Simulation summary

According to r2SCAN+rVV10, monoclinic Bi2CrSe6Tl3 (C2/m, No. 12) has a net magnetic moment μ of 0.2 μB/atom.
According to r2SCAN+rVV10, hexagonal H6InNO6P2 (P63mc, No. 186) has a valence-band separation E_v1 − E_v2 of 0.00 eV.
At the DFT (r2SCAN) level, monoclinic Mg3Rh2Zn4 (C2/m, No. 12) shows a single-crystal elastic constant C44 of 80.8 GPa, a single-crystal elastic constant C55 of 39.5 GPa, a single-crystal elastic constant C66 of 69.2 GPa, a single-crystal elastic constant C15 of 24.4 GPa, a single-crystal elastic constant C25 of 5.8 GPa and a single-crystal elastic constant C35 of -23.3 GPa.
According to r2SCAN shifted to the HSE06 gap, orthorhombic BiLuO3 (Pnma, No. 62) has a threshold energy for direct absorption of 1 per micrometer of 4.28 eV, a calculated onset–gap separation (E_onset − E_gap) of 0.32 eV, a threshold energy for direct absorption of 10 per micrometer of 4.48 eV, a direct contribution to the absorption coefficient at 589 nm of 0.00 per μm and a theoretical maximum power conversion efficiency of a 0.5 μm thick solar cell from direct absorption of 0.0 %.
According to r2SCAN+rVV10 shifted to the HSE06 gap, trigonal Cd2Cl6Ge (P-31m, No. 162) has a threshold energy for direct absorption of 1 per micrometer of 4.47 eV, a calculated onset–gap separation (E_onset − E_gap) of 0.47 eV, a threshold energy for direct absorption of 10 per micrometer of 4.87 eV, a direct contribution to the absorption coefficient at 589 nm of 0.00 per μm and a theoretical maximum power conversion efficiency of a 0.5 μm thick solar cell from direct absorption of 0.0 %.
At the DFT (r2SCAN) level, orthorhombic Ag3AlGa2 (Pmmn, No. 59) shows a Bader partial charge averaged over Ag sites of -0.33 e, a Bader partial charge averaged over Ga sites of 0.03 e and a Bader partial charge averaged over Al sites of 0.95 e.
According to DFT (r2SCAN), tetragonal CeCu2GdO2Se2 (P4mm, No. 99) has a net magnetic moment μ of 0.8 μB/atom.
At the r2SCAN shifted to the HSE06 gap level, monoclinic CsF6Rb3Tl2 (C2/m, No. 12) shows an index of refraction at 589 nm for light polarized 32° from the c-axis of 1.66, a refractive index at 589 nm in a direction 46° from the a axis of 1.68 and an index of refraction for b-polarized light (589 nm) of 1.68.
According to r2SCAN+U, monoclinic CaO12Sr3V4 (P2/m, No. 10) has a n(V 3d) per atom summed over filled states of 3.0, an occupied V 3d band center relative to the valence band maximum of -3.78 eV, a n(O 2p) per atom summed over filled states of 5.1 and an occupied O 2p band center relative to the valence band maximum of -3.66 eV.
At the r2SCAN+rVV10 level, orthorhombic BeCl4Ge (Cmcm, No. 63) shows an energy above the hull (EAH) of 61 meV atom⁻¹, a cohesive energy per atom of 3.47 eV/atom and a ρ of 2.58 g cm⁻³.
According to hybrid DFT (HSE06), rhombohedral CoMgO6Y2 (R-3, No. 148) has a calculated VBM–CBM gap of 2.7 eV.
At the DFT (r2SCAN) level, rhombohedral La4O9Sr3 (R3, No. 146) shows a mean Sr Bader volume of 18.8 Å³, a mean La Bader volume of 19.7 Å³ and a mean O Bader volume of 18.1 Å³.